rMS-RPBEl run on hexagonal titanium carbide (space group P6₃/mmc, No. 194), under 8 GPa pressure finished: N(E) within ~0.2 eV of EF = 0.244 states/eV per atom, Fermi velocity averaged over the Fermi surface = 4.506 10⁵ m/s
DFT-LDA run on monoclinic Ca₃Ga₄Si₂ (calcium gallium silicide) (space group C2/m, No. 12), -1% [100] uniaxial strain finished: N(E) within ~0.2 eV of EF = 0.301 states/eV per atom
GGA-PBEsol run on Ta2Re4W (space group C2/m) finished: N(E) within ~0.2 eV of EF = 0.686 states/eV per atom, shear modulus (VRH average) = 151.2 GPa, E_VRH = 392.5 GPa, νH = 0.298, vL (polycrystal) = 5.161 km s⁻¹, S-wave velocity of the polycrystalline material = 2.769 km s⁻¹
mBEEF run on orthorhombic ZrPd₃Si₅ (zirconium palladium silicide) (space group Imm2, No. 44) finished: N(E) within ~0.2 eV of EF = 0.315 states/eV per atom
WC run on hexagonal Ir-Ni compound IrNi₅ (space group P-62m, No. 189), under 16 GPa pressure finished: N(E) within ~0.2 eV of EF = 1.623 states/eV per atom, spin polarisation near the Fermi level = -42.03 %, largest atomic spin magnetic moment = 0.671 μ_B
HSE06 hybrid DFT run on Co5Ga4Al (space group P4/mmm), +1.5% uniaxial strain along [110] (remark: doubtful: the average over energy may be far from the value at the Fermi level itself, and can even change the other way) finished: N(E) within ~0.2 eV of EF = 0.274 states/eV per atom
DFT-LDA run on Ti3Pd2PtGe2Si (space group Amm2), +3% uniaxial strain along [001] finished: N(E) within ~0.2 eV of EF = 0.529 states/eV per atom
HSE06+D3(BJ) run on monoclinic Ti₂ReSSe₅ (space group Cm, No. 8), using the Mo₂ReSSe₅ cell parameters finished: N(E) within ~0.2 eV of EF = 0.460 states/eV per atom
MGGAC run on NiAs-type molybdenum mononitride (space group P6₃/mmc, No. 194) finished: N(E) within ~0.2 eV of EF = 0.461 states/eV per atom, Fermi velocity averaged over the Fermi surface = 7.023 10⁵ m/s
GGA-PBEsol run on trigonal Rb₂TcF₆ (rubidium technetium fluoride) (space group P-3m1, No. 164) (remark: doubtful: the average over energy may be far from the value at the Fermi level itself, and can even change the other way) finished: N(E) within ~0.2 eV of EF = 1.774 states/eV per atom
mBEEF run on monoclinic Al₆Te₂S (space group C2/m, No. 12), using the Sc₆Te₂S cell parameters finished: N(E) within ~0.2 eV of EF = 0.344 states/eV per atom
HSE06 hybrid DFT run on tetragonal CsHg₂P (cesium mercury phosphide) (space group I4₁/amd, No. 141) finished: N(E) within ~0.2 eV of EF = 0.426 states/eV per atom
GGA-PBEsol run on monoclinic Sc₄SbTe₄ (space group C2/m, No. 12), +1% [001] uniaxial strain finished: N(E) within ~0.2 eV of EF = 0.304 states/eV per atom, strain energy per atom = 0.519 meV atom⁻¹, uniaxial tensile stress (negative in compression) = 0.610 GPa
BLYP run on hexagonal La-In-Ga compound La₆InGa (space group P-6m2, No. 187), under 2 GPa pressure finished: N(E) within ~0.2 eV of EF = 1.222 states/eV per atom
GGA-PBEsol run on monoclinic Ni-Cu compound NiCu₂ (space group C2/m, No. 12), under 16 GPa pressure finished: N(E) within ~0.2 eV of EF = 0.656 states/eV per atom
SCAN run on CV2 (space group P-3m1), +2% biaxial strain in the (11-20) plane (remark: doubtful: the average over energy may be far from the value at the Fermi level itself, and can even change the other way) finished: N(E) within ~0.2 eV of EF = 0.403 states/eV per atom